Calculated properties

Task: estimate the r2SCAN+SOC result for As4 Ba2 Hf1 Rh2 Ti1 in C222.
Answer: theoretical band gap 0.00 eV

Task: estimate the r2SCAN+rVV10 result for Hf2 N6 Ti3 Zr1 in P-3m1.
Answer: theoretical band gap 0.00 eV

Q: What does HSE06 give for Al1 Cu1 In4 Te8 in P-42m?
A: The theoretical band gap is 1.18 eV.

Task: estimate the r2SCAN+SOC result for Co1 Ni1 Sc2 Zn2 Zr2 in I4mm (P = 4 GPa).
Answer: theoretical band gap 0.00 eV